Simulation summary

Ba4H4Se4I3Br (Cm) by PBEsol+D3(BJ) (remark: doubtful: it includes the strain energy of another functional's geometry) => energy of mixing from BaHSeI and BaHSeBr in the P63mc structure 4.504 meV/atom